Simulation summary

Formula  Case  Functional  Remark  Result
Sn5S9Se  sheet, +1% biaxial strain in its plane  PBE  doubtful  valence band maximum below the vacuum level 6.4 eV
CuAu-ordered In0.5Ga0.5Sb  -  optB86b-vdW  doubtful: it includes the strain energy of another functional's geometry  ΔE (vs. Cm phase) -77.09 meV per atom